{"formula": "MgZrCuAg", "sg": "F-43m", "xc": "HSE06", "formation energy [eV per atom]": -0.12}
{"formula": "Na2ZnSnSTe3", "sg": "Cm", "xc": "AM05", "remark": "doubtful: it includes the strain energy of another functional's geometry", "formation energy [eV per atom]": -0.51}
{"formula": "LiSrSb", "sg": "P-6m2", "xc": "rSCAN", "formation energy [eV per atom]": -1.02}
{"formula": "Os2O5", "sg": "C2/m", "xc": "LDA", "formation energy [eV per atom]": -1.27}
{"formula": "Ag3Au3TaNbS8", "sg": "C222", "xc": "PBEsol", "formation energy [eV per atom]": -0.43}
{"formula": "YAgSSe", "sg": "R-3m", "xc": "HSE06", "formation energy [eV per atom]": -1.46}
{"formula": "Zn4S2SeTe", "sg": "P4mm", "xc": "SCAN+rVV10", "remark": "doubtful: the cell isn't fully relaxed", "formation energy [eV per atom]": -0.48}
{"formula": "YRhTe", "sg": "F-43m", "xc": "PBEsol", "formation energy [eV per atom]": -1.14}
{"formula": "Cu2TlAlS3Se", "sg": "P1", "xc": "r2SCAN", "formation energy [eV per atom]": -0.61}
{"formula": "Ta6GeSi2", "sg": "P-62m", "xc": "TM", "formation energy [eV per atom]": -0.44}
{"formula": "TlSiS3", "sg": "P-31m", "xc": "r2SCAN+D3(BJ)", "formation energy [eV per atom]": -0.51}
{"formula": "LaY2Cu", "sg": "P4/mmm", "xc": "PBEsol", "formation energy [eV per atom]": -0.08}
{"formula": "ZrRuFeSn", "sg": "F-43m", "xc": "AM05", "formation energy [eV per atom]": -0.44}
{"formula": "LaYHgZn", "sg": "F-43m", "xc": "PBEsol+SOC", "formation energy [eV per atom]": -0.45}
{"formula": "Hf2IrRh", "sg": "Fm-3m", "xc": "r2SCAN", "formation energy [eV per atom]": -0.94}
{"formula": "TiTa2Cr", "sg": "P4/mmm", "xc": "RPA@r2SCAN", "formation energy [eV per atom]": 0.07}